Simulation summary

elementary step AlCl3* → AlCl2* + Cl* over Al/Ir-terminated IrAl(110) with 3.9 Al adatoms per nm², 1.02 nm² cell by r2SCAN+rVV10//rev-vdW-DF2 (remark: the same calculation in rev-vdW-DF2 missed its lab check on clean surfaces' barriers; it may split as it lands) -> activation barrier relative to the adsorbed reactant 0.74 eV
YF3(010) with one added YF3 unit, reaction Y* + 3 F* + 2 Hacac(g) → YF(acac)2(g) + 2 HF(g) at the added Y atom (originally bonded to 6 F), 1.66 nm² cell by r2SCAN+rVV10 (remark: this method missed its lab check on which materials etch) -> total reaction energy per atom removed 2.28 eV
clean (111) surface of copper, C atom (in C4H10AlO; bonded to H, O and 2 C) of the adsorbed product of the step AlMe2(OiPr) → AlMe(OiPr)* + Me*, coverage 1.14 per nm² by PBEsol ΔSCF on r2SCAN+rVV10 geometries (remark: not checked against measurements; the product may have lower forms) -> core-level C 1s binding-energy shift (relative to C bonded to H, O and 2 C in gaseous AlMe2(OiPr), after adding the adsorbate-free surface's work function) -0.66 eV
Al(C2H5)2I adsorbed on Al/Cu-terminated θ-CuAl2(101) by rev-vdW-DF2 (remark: this method missed its lab check on binding energies; a bond is so stretched that an adsorbate may be little more than its pieces) -> ΔG of adsorption at 200 °C and a pressure of 10 Pa, harmonic adsorbate model -0.39 eV, ΔG of adsorption at 300 °C and a pressure of 10 Pa, harmonic adsorbate model -0.13 eV, ΔG of adsorption at 400 °C and a pressure of 10 Pa, harmonic adsorbate model 0.12 eV
N adatom on free-standing monolayer GaSe by HSE06 hybrid DFT (remark: the same atoms are lower as another defect; such values missed their lab check) -> (-/0) thermodynamic transition level above the valence band edge 1.94 eV, (-/0) thermodynamic transition level below the conduction band edge 0.91 eV, defect level ε(0/-1) with respect to the vacuum level -4.37 eV
amorphous In-Ga-Zn oxide (In:Ga:Zn = 1:2:1), In atom (bonded to 5 O and 1 H; to 6 O without the defect; 1.86 Å from the defect) at an O vacancy holding two H (charge 0; as two H on metals; the missing O was bonded to 2 In, 1 Ga and 1 Zn; nearest metals Zn at 2.1 Å, In at 2.2 Å, Ga at 2.3 Å, In at 2.4 Å and In at 3.3 Å) by r2SCAN meta-GGA (remark: not checked against measurements; a learned potential made the glass; with the core hole its sign may differ) -> initial-state contribution to the In 1s binding energy shift from the average over In atoms in the defect-free film 0.09 eV, defect-induced initial-state shift in the In 1s binding energy of the same atom 0.41 eV
cubic AlOs (space group #221), beryllium incorporated on the aluminum sublattice (BeAl) by RPBE on r2SCAN geometries (remark: not checked against measurements) -> solution energy of Be relative to bulk Be and bulk Al 1.05 eV
4H-SiC (space group P63mc), S on C's site next to interstitial C, on the hexagonal site of C, net spin 1 μB at charge +1 and 0 μB at charge 0, in a metastable form at charge +1 by DD-r2SCAN (remark: it has rearranged away from the named sites) -> configuration coordinate displacement ΔQ for the +1/0 transition 4.43 amu^½ Å, largest atomic displacement between the +1 and 0 charge states 0.65 Å
cubic MgO (space group #225), platinum incorporated on the magnesium sublattice (PtMg), net spin 2 μB at charge 0 and 1 μB at charge -1 by HSE06 hybrid DFT (remark: from an extrapolated curve; such barriers missed their lab check, and real ones can be far lower) -> classical electron trapping barrier from configuration-coordinate potential energy curves, defect charge 0 before capture 0.01 eV
α-cristobalite SiO2(101) with 4.9 single silanols per nm², reaction O-La(C5H5)2* + O3 → O-La(C5H5)(C5H5O3)* (oxidant's insertion; following O-H* + LaCp3 → O-La(C5H5)2* + CpH; the grafted La is bonded to two O and two OH of the surface), 1.63 nm² cell by rev-vdW-DF2//r2SCAN+rVV10 (remark: not checked against measurements; its electronic state is in doubt) -> reactant adsorption energy (negative if bound) -0.49 eV
CH4(ads) on clean Ru(10-10), coverage 1.09 per nm², intact by r2SCAN+rVV10 -> closest bonding distance of adsorbate C to surface Ru 2.64 Å, largest change in C–H bond distance upon adsorption 0.018 Å
the aqueous oxidation of the In-P bond of In(OH)2(H2O)-PH2 (a cluster model of InP) by H2O2, 1 further explicit water, etchant at 1 mol/L, multistep oxidation by PBE0-D3(BJ)/SMD//B3LYP-D4 (remark: this method missed its lab check; includes the metal's uptake of water; the metal may hold too few waters) -> ΔG‡ of TS4 (In–P bond scission) measured from the separated reactants at 25 °C -261.8 kJ/mol, ΔG(separated reactants → product complex) at 25 °C -291.9 kJ/mol
activated complex in the gas-phase protolytic reaction between Ga(CH3)3 and CH3CH2OH that yields Ga(CH3CH2O)(CH3)2 and CH4, singlet path by ωB97X-D3(BJ) -> r_Ga–C (breaking bond) 2.22 Å, breaking-bond Ga-C MBO 0.56, r_H–O (breaking bond) 1.22 Å, breaking-bond H-O MBO 0.44, length of the developing gallium–oxygen bond 2.00 Å, Mayer bond order of the forming Ga-O bond 0.51
ferroelectric orthorhombic HfO2, interstitial oxygen next to interstitial oxygen (O_i–O_i), charge +1, spin 1/2, about C1 symmetry, nucleus: O with 1 O at 1.43 Å and 3 Hf at 2.08 to 2.73 Å, part of the defect, 3.19 Å from the atom with the most spin by r2SCAN on HSE06 geometries (remark: this charge is never the stable one; the electron may be partly the host's own) -> ¹⁷O CQ -16.9 MHz, integrated spin magnetization in the atom's Voronoi volume 0.057 electrons
the reaction CH3F* → CH3* + F* on Si-terminated Mo5Si3(110) by harmonic transition-state theory on RPBE//rev-vdW-DF2 (remark: a structure isn't fully relaxed; the reactant is unbound in this method, so this means little) -> log10 of the forward rate constant in s⁻¹ at 200 °C 3.9, log10 of the forward rate constant in s⁻¹ at 300 °C 5.4, log10 of the forward rate constant in s⁻¹ at 400 °C 6.5
beta-Si3N4 (space group P63/m), Hg on Si's site, charge -1, spin 1/2, about Cs symmetry, nucleus: Hg with 4 N at 2.07 to 2.16 Å, part of the defect, 2.16 Å from the atom with the most spin by PBEsol on HSE06 geometries (remark: the isotropic part lacks core polarization) -> isotropic hyperfine constant a_iso of mercury-199 -362 MHz, anisotropic ¹⁹⁹Hg hyperfine constant b (A∥ = a + 2b) 124 MHz
reaction Al(hfac)(CH3)2* → Al(hfac)(CH3)* + CH3* on Rh(100), hfac: hexafluoroacetylacetonate by RPBE//rev-vdW-DF2 (remark: this method puts whole depositions too far uphill) -> ΔE_rxn (species adsorbed separately) -0.86 eV
the gas-phase dissociation VEt3(OH) → VEt2(OH) + C2H5 by PBE0-D3(BJ)//ωB97X-D3(BJ) (remark: not checked against measurements) -> energy required to break the bond at T = 0 K 1.94 eV
Ta-doped 2H-MoTe2 (P63/mmc) with 2% of Mo sites substituted (2.6×10²⁰ cm⁻³), bulk layered crystal, periodic array of neutral dopants, at the undoped r2SCAN+rVV10 lattice, no spin-orbit coupling by TASK on r2SCAN+rVV10 geometries (remark: not checked against measurements) -> undoped-host energy of the K conduction-band valley measured from the conduction band minimum 0.026 eV, shift on doping of the K conduction valley relative to the conduction band minimum 0.006 eV, valence-band maximum minus the K valence-valley energy, undoped host 0.038 eV, variation with doping of the valence-band valley depth at K below the VB maximum -0.015 eV
non-crystalline Ga-Zn oxide of metal composition Ga:Zn = 5:1, O atom (bonded to 2 Ga and 1 Zn at 1.87 to 1.99 Å) (the higher in coupling of 2 such), defect-free, quenched sample 7 by HSE06 on r2SCAN geometries (remark: such values missed their lab check; a learned potential made the glass) -> ¹⁷O C_Q 5.65 MHz
elementary step cyclo[C(CH3)CCCHCH(O)]* + O* -> cyclo[C(CH2)CCCHCH(O)]* + OH* on the Ir(100) surface by harmonic transition-state theory on RPBE//rev-vdW-DF2 -> log10 k_fwd (s⁻¹ per site, unit coverages) at 200 °C 2.3, log10 k_fwd (s⁻¹ per site, unit coverages) at 300 °C 4.1, log10 k_fwd (s⁻¹ per site, unit coverages) at 400 °C 5.4, log10 of the reverse reaction rate per site in s⁻¹ at unit coverages and 300 °C 4.1
zinc-blende InAs (space group F-43m), La on In's site, neutral, 1e20 defects/cm³ by r2SCAN + T-matrix and Boltzmann transport (remark: this method missed its lab check; the host's gap nearly or wholly closes in this functional) -> relative reduction in κph (300 K) 59 %, defect-induced thermal resistivity at 300 K 59 m K/kW
diffusion of the Si self-interstitial along the (114)[1-10] symmetric tilt grain boundary in C11b WSi2 by r2SCAN meta-GGA (remark: not checked against measurements; may depend on the cell's width) -> migration barrier in the easiest direction minus the bulk's, plus the segregation energy -3.76 eV
hexagonal La2O3 (space group P-3m1), Ge on La's site next to a vacancy of O, charge 0, spin 1/2, on the O site with 4 La at a mean 2.39 Å, about Cs symmetry, nucleus: Ge with 2 O at 1.91 Å, part of the defect and with the most spin by r2SCAN on HSE06 geometries (remark: this charge is never the stable one) -> ⁷³Ge NQCC (eQV_zz/h) -29.8 MHz, integrated spin magnetization in the atom's Voronoi volume 0.514 electrons